r2SCAN+rVV10 run on HfO₂(1̄11) (monoclinic, hydroxylated, 2.3 terminal OH nm⁻² + 2.3 bridging OH nm⁻²), Hf atom (in C9H23HfN3; bonded to 3 N, and to 2 O of the surface) of the adsorbed product of the step O-Hf(NEtMe)3* + O → O-Hf(NEtMe)2(NMeCHMe)* + OH (earlier: Hf(NEtMe)4 binds at O-H and loses NEtMe as HNEtMe), coverage 0.76 per nm² (remark: the product may have lower forms) finished: shortest bond length Hf-N = 2.12 Å, longest bond length Hf-N = 2.20 Å, shortest bond length Hf-O (to the surface) = 1.91 Å, longest bond length Hf-O (to the surface) = 2.16 Å, height above the adsorbate-free surface's top heavy atom = 0.8 Å